When Zr₇NbW (space group R3) is calculated with DFT-r2SCAN, the magnetic moment is 0.0 μB/atom.

We ran DFT-r2SCAN on Be₄HfN₄ (space group I4/m) and found that its shear modulus is 148 GPa and its Young's modulus is 368 GPa.